DFT results

We ran DFT-PBE on neutral titanium on the tellurium site (Ti(Te)) in a sheet of S1 Te1 Ti1 (+1% in-plane biaxial strain, 36-atom supercell) and found that its z_max − z_min of the atomic positions is 3.411 Å, its avg. 1NN radial relaxation around the defect (+ outward, − inward) is 0.110 Å and its maximum host-atom displacement Δr_max is 0.341 Å.

We ran DFT-r2SCAN on a (010)-oriented surface of ordered TaW0.5Mo0.5Si4 (Cmm2) (film thickness 4.0 Å) and found that its average distance from each atom to its closest neighbor is 2.483 Å, its film thickness t from the outermost nuclear positions is 2.473 Å and its minimum distance between any two atoms is 2.433 Å.

We ran DFT-PBE on a (11-20)-oriented surface of ordered MgSe0.25Te0.75 (P3m1) (film thickness 6.8 Å) and found that its VBM depth below vacuum is 5.78 eV.

We ran DFT-PBEsol on a neutral interstitial hydrogen atom (H(i)) in tetragonal WSi2 (I4/mmm) (27-atom cell, μi = μi(pure element)) and found that its formation enthalpy is 1.44 eV.

We ran rev-vdW-DF2 on a two-dimensional structure of Cl1 Y1 (R-3m) (N = 3 layers) and found that its energy of cleavage is 0.23 J/m².

We ran PET-MAD-S 1.6 (machine-learned potential) on C6 Nb2 Sr1 Ta1 (Cm) and found that its Hill shear modulus is 42.03 GPa, its E_Hill is 116.5 GPa, its ω_max(Γ) of the simulation cell is 1399 cm⁻¹ and its ΔE_mix vs. R3m SrNb3C6 and R3m SrTa3C6 is -1.278 meV atom⁻¹.

When the (10-10) surface of PtSeTe (P-3m1) (17.0 Å film) is calculated with PW91 (remark: doubtful: it includes the strain energy of another functional's geometry), the surface energy γ is 0.55 J/m².

We ran HSE06@PBE on a two-dimensional structure of Bi1 Br3 and found that its conduction band minimum below the vacuum level is 3.99 eV.

We ran DFT-PBE on the (110) surface of Fe2PtPd (Pmmm) (8.7 Å film) and found that its near-Fermi-level density of states (DOS, window half-width ≈ 0.2 eV) is 0.896 states/eV per atom, its spin polarization ratio near the Fermi energy is -59.07 % and its maximum atom-resolved spin moment is 3.041 Bohr magnetons.

We ran DFT-PBEsol on a (010)-oriented surface of Ge1 Nb1 Sc1 Si1 (Pmc21) (film thickness 5.2 Å) and found that its average distance from each atom to its closest neighbor is 2.533 Å, its film thickness t from the outermost nuclear positions is 4.387 Å and its minimum distance between any two atoms is 2.464 Å.

When ordered Hf0.5Ti0.5N (P-6m2) is calculated with DFT-PBE, the near-Fermi-level density of states (DOS, window half-width ≈ 0.2 eV) is 0.276 states/eV per atom, the ⟨vF⟩ is 4.834 10⁵ m/s, the Hill shear modulus is 148.5 GPa, the E_Hill is 374.4 GPa, the elastic modulus C11 is 513.4 GPa and the elastic modulus C12 is 147.8 GPa.

We ran DFT-PBE on a neutral nitrogen vacancy (V(N)) in N1 Zr1 (Cmcm) (32-atom supercell at +2.25% (10-10) epitaxial strain) and found that its near-Fermi-level density of states (DOS, window half-width ≈ 0.4 eV) is 0.343 states/eV per atom.

When ordered Cd0.2Zn0.8S0.8Te0.1Se0.1 (Pm) is calculated with GLLB-SC, the hole eff. mass (directional harmonic avg.) is 0.366 m_e.

We ran optB88-vdW on yttrium-site hafnium (Hf(Y)) in B6 Mg2 Y1 (P2/m) (1 out of 4) and found that its near-Fermi-level density of states (DOS, window half-width ≈ 0.4 eV) is 0.174 states/eV per atom.

We ran PET-OMat-S (machine-learned potential) on a neutral Pb-on-Ag antisite (3-fold site) in Ag5Pb2O6 (P-31m) (26-atom cell, from the pure elements) and found that its formation enthalpy is -0.90 eV.

When Ag1 Al2 Ni1 (R-3m) is calculated with WC, the K0 is 129 GPa.

When Cd1 Na2 Se4 Sn1 (C2/m) is calculated with DFT-PBEsol, the K0 is 40 GPa.

When a (10-10)-oriented surface of Hf1 Mo1 P1 (P-62m) (film thickness 12.0 Å) is calculated with DFT-PBE, the average distance from each atom to its closest neighbor is 2.562 Å, the film thickness t from the outermost nuclear positions is 10.47 Å and the minimum distance between any two atoms is 2.418 Å.

When a neutral lead vacancy (V(Pb)) in Pb1 Sn1 (F-43m) (periodic cell with 32 atoms) is calculated with DFT-PBE (remark: doubtful), the near-Fermi-level density of states (DOS, window half-width ≈ 0.4 eV) is 0.463 states/eV per atom.

When a (100)-oriented surface of Hf1 O2 (Pca21) (film thickness 10.4 Å) is calculated with HSE06@PBE, the calculated band gap Eg is 5.98 eV. When bulk Hf1 O2 (amorphous) is measured, the band gap is 5.7 eV (electron energy loss spectroscopy).

When the (11-20) surface of HfTiSbP (P63mc) (5.6 Å film) is calculated with DFT-PBE (remark: doubtful), the near-Fermi-level density of states (DOS, window half-width ≈ 0.2 eV) is 0.392 states/eV per atom.

We ran rev-vdW-DF2 on a neutral selenium vacancy (V(Se)) (site 7 of 7) in Hf3 Se7 Ta1 Te1 (P3m1) (periodic cell with 36 atoms) and found that its near-Fermi-level density of states (DOS, window half-width ≈ 0.4 eV) is 0.395 states/eV per atom.

We ran WC on a neutral antimony vacancy (V(Sb)) (next to 3 Se and 3 Te) in a sheet of Sb2 Se1 Te2 (periodic cell with 35 atoms) (remark: doubtful) and found that its WF is 5.59 eV.

We ran MS2 on the (11-20) surface of 2H-SiC (P63mc) (9.2 Å film, hydrogen-capped) and found that its calculated smallest direct gap is 3.194 eV. In the lab, bulk SiC (3C, F-43m) shows a smallest direct gap of 6.0 eV (298 K).

We ran GW (G0W0 from PBEsol) on ordered AlP0.5As0.5 (Pmn21) and found that its calculated band gap Eg is 1.98 eV.

When neutral antimony on the sulfur site (Sb(S)) (next to 3 Mo and 1 Sb) in Mo6 S8 Sb1 (R-3) (30-atom cell, μi = μi(pure element)) is calculated with DFT-PBEsol, the formation enthalpy is 3.10 eV.

When a sheet of HfZrSe2Te2 (Pm) (2 layers) is calculated with DFT-PBE (remark: doubtful), the WF is 4.83 eV.

When a (100)-oriented surface of Si1 Ti1 (Cmmm) (film thickness 5.5 Å) is calculated with DFT-r2SCAN (remark: doubtful: it includes the strain energy of another functional's geometry), the surface energy γ is 1.73 J/m².

When the (010) surface of AuAlAsBr (Cc) (22.8 Å film) is calculated with DFT-PBE, the conduction band minimum below the vacuum level is 3.58 eV.

When a (11-20)-oriented surface of C1 Hf1 N1 Zr1 (R3m) (film thickness 4.9 Å) is calculated with DFT-PBEsol, the surface energy γ is 3.49 J/m².

We ran DFT-PBEsol on a neutral H interstitial in Hf5CN4 (R-3m) (30-atom cell) and found that its maximum host-atom displacement Δr_max is 0.128 Å.

We ran DFT (LDA) on a (11-20)-oriented surface of delta-WN (P-6m2) (film thickness 5.7 Å) and found that its WF is 4.76 eV. Experiment gives WN (phase not stated) a work function of 5 eV (capacitor top electrode material).